Simulation summary

With rev-vdW-DF2, we obtain for CH3C* on Rh(111) (1.01 nm² cell) a Φ at 6.0 adsorbates per nm² of 3.76 eV, a mean net charge per adsorbate from Bader analysis, coverage 6.0 per nm² of -0.23 e, a Φ at 7.0 adsorbates per nm² of 3.63 eV, a mean net charge per adsorbate from Bader analysis, coverage 7.0 per nm² of -0.24 e, a Φ at 7.9 adsorbates per nm² of 3.47 eV and a mean net charge per adsorbate from Bader analysis, coverage 7.9 per nm² of -0.24 e. With r²SCAN, we obtain for an In atom (bonded to 5 O; 4.00 Å from the defect) at an O vacancy holding one H (charge -1; as H on metal; the missing O was bonded to 3 In; nearest metals In at 1.9 Å, In at 2.2 Å, In at 2.4 Å, In at 2.5 Å and Ga at 3.6 Å) in a-In–Ga–Zn–O with cation ratio In:Ga:Zn = 5:1:6 (remark: not checked against measurements; a learned potential made the glass; it may ionize in a larger cell; metals trap two of the electrons, and in HSE06 such forms are almost never as stable as charge +1; includes a lasting rearrangement of the glass; without the cell's charged background, about 0.2 eV higher per unit of positive charge; with the core hole its sign may differ) an initial-state In 1s binding energy relative to the average for indium in the defect-free film of 0.59 eV and an initial-state contribution to the In 1s binding energy shift, referenced to the same atom with no defect present of 0.08 eV. Calculations on TiO2:Sc,Sb (α-PbO2 type, 4 Sc_Ti + 4 Sb_Ti per 8 f.u.) (lowest arrangement found, stress-free) with r²SCAN+rVV10 (remark: this method missed its lab check; these methods wrongly put other TiO2 phases below rutile; the α-PbO2-type cell's phonons weren't tested) yield an energy difference ΔE relative to the rutile structure of -18.0 meV per formula unit. Calculations on an S atom (in C6H5S; bonded to C, and to 3 Mo of the surface) of reacted PhSH (split into C6H5S (on Mo) and H (on Mo)) on bare Mo(110) (coverage 0.89 per nm²) with r²SCAN on r²SCAN+rVV10 geometries (remark: other products may be lower) yield a Bader atomic charge q(S) in the electronic ground state of -0.47 e, a Bader charge of S with the core hole (hole charge included) of -0.42 e and an adsorbate Bader electron gain in the core-hole state (overstates charge transfer) of 0.82. With r²SCAN+rVV10, we obtain for P21/c ZrO2 with 6.25% of the cations replaced by C (stress-free, one quasi-random Zr30C2O64 cell) a β of 99.3 ° and a cell volume normalised by the number of cation sites of 35.17 Å³. With r²SCAN+rVV10//PBE0-D3(BJ), we obtain for the gas-phase reaction NbOCl3 → NbOCl2 + Cl (remark: not checked against measurements) a reaction enthalpy at 298 K of 451.7 kJ mol⁻¹. Calculations on the gas-phase ion-pair formation e⁻ + Sn(CH2SiMe3)Cl3 → SnCl3⁻ + CH2SiMe3⁺ (rearranged) + e⁻ with ωB97M-V//ωB97X-D3(BJ) (remark: not checked against measurements) yield a thermochemical threshold at 0 K of 5.29 eV. With r²SCAN, we obtain for Ca on Ru's site at the coherent twin boundary on (10-11) in Ru (P63/mmc) a net Bader charge on Ca at the tighter of the fault-plane sites of 1.10 e, a distance from Ca to its nearest atom, on the tighter site in the fault plane of 2.637 Å, a Bader charge on Ca in the bulk-like region far from the fault of 1.14 e, a dNN(Ca) far from the fault of 2.738 Å and a relaxation volume Ω_rel in the bulk-like region distant from the fault of 8.1 Å³. Calculations on isolated W atom on suspended pristine graphene with HSE06+rVV10 on r²SCAN+rVV10 geometries (remark: not checked against measurements; assumes that the spin changes freely) yield an Eb for penetration through the sheet, from the landing site of 6.17 eV. Calculations on one N2 molecule in hydrogenated a-C containing 36 atom % H (C96H54 supercell) (at one cell's lowest site, centred 2.86 Å from the nearest atom of the undisturbed glass, closest contact N to H 2.62 Å, at rest) with r²SCAN+rVV10 (remark: the glass is a bond-switching model; for the intact gas, which may also react with the glass) yield a rigid-host harmonic ω_max of the guest of 2480 cm-1, a harmonic wavenumber ν̃ of the 2nd highest guest mode in a rigid glass matrix of 90 cm-1, a harmonic vibrational frequency of the guest's 3rd highest mode with the glass atoms frozen of 80 cm-1, an ω_harm of the guest (4th highest mode, fixed host) of 70 cm-1, an ω_harm of the guest (5th highest mode, fixed host) of 50 cm-1 and an ω_harm of the guest (6th highest mode, fixed host) of 30 cm-1. Calculations on Rh(CH3C(CH2)CH3)(CO)2 adsorbed on a (110)-oriented RhAl substrate with a mixed Al/Rh terminating layer with r²SCAN+rVV10//rev-vdW-DF2 (remark: the same calculation in rev-vdW-DF2 missed its lab check) yield a formation energy (reference phases: Rh(s), CH4(g), H2O(g), H2(g)) of 5.06 eV. With r²SCAN+rVV10//rev-vdW-DF2, we obtain for the reaction Cu(hfac)2(g) + 2 [AlI3]2(g) + 4 H2(g) → CuAl2(s) + 2 Al(hfac)I2(g) + 8 HI(g) (hfac: hexafluoroacetylacetonate) (remark: this method missed its lab check, putting depositions too far uphill) a ΔEel for the reaction of 4.59 eV, a reaction Gibbs energy at 200 °C with all gaseous species at partial pressures of 1 bar of 2.17 eV, a reaction Gibbs energy at 300 °C with all gaseous species at partial pressures of 1 bar of 1.73 eV and a reaction Gibbs energy at 400 °C with all gaseous species at partial pressures of 1 bar of 1.29 eV.